Computed values

Formula	Symmetry	System	Method	Remark	Result	experimental value
AuCu3-type Ir₃U (111) surface	-	t_film = 6.9 Å	HSEsol	-	calculated band gap E_g 0.0 eV	bulk Ir3U (AuCu3 type, Pm-3m): band gap = 0 eV (a metal, no gap)
SrAg6Zn6	C2/m	neutral Zn vacancy (site 1 of 3), 26-atom cell, from the pure elements	rev-vdW-DF2	doubtful: it includes the strain energy of another functional's geometry	formation energy E_f 0.8 eV	-
Sc₂GeN	P6₃/mmc, hexagonal	-	r2SCAN meta-GGA	-	volume 15 Å³/atom	-
Ti2GaC MAX phase	P63/mmc	F substituting for C, 1 in 8	DFT (PBEsol)	doubtful	ΔE_sub -1.2 eV	-